crystal; symmetry; functional; remark; E_f [eV atom⁻¹]
tetragonal Ag-Cu compound Ag2Cu5; #139; DFT-PBEsol; -; 0.05
CrTl; Fd-3m; DFT-r2SCAN; -; 0.49
trigonal V3NbHf2N6 (vanadium niobium hafnium nitride); #156; DFT-PBEsol; -; -1.41
HgZnSe2; Pmc21; DFT-r2SCAN; -; -0.53
Gd3NbO7; C2221; DFT-PBEsol; -; -3.42
Sc2Hf2CoIrCu2; P-4m2; DFT-r2SCAN; -; -0.47
monoclinic ZrTa7C4 (zirconium tantalum carbide); #6; vdW-DF2; doubtful: it includes the strain energy of another functional's geometry; -0.55
triclinic CaCdGe2As4; #1; DFT-r2SCAN; -; -0.34
tetragonal LiZn2ScO4 (lithium zinc scandium oxide); #121; DFT-PBEsol; -; -2.20
orthorhombic Rh-Cu compound RhCu5; #38; DFT-r2SCAN; -; 0.04
trigonal AcAgSO6; #149; rMS-RPBEl; -; -1.12
trigonal VWSi2C4; #156; DFT-HSE06; doubtful: it includes the strain energy of another functional's geometry; 0.07
SrCoPdO6; P312; DFT-PBEsol; -; -1.16
rhombohedral ordered Na0.8Cs0.2H; #166; DFT-r2SCAN; -; -0.22
orthorhombic IrCuS4 (iridium copper sulfide); #65; DFT-PBEsol; -; -0.05
monoclinic La4SeS4; #12; WC; doubtful: it includes the strain energy of another functional's geometry; -2.17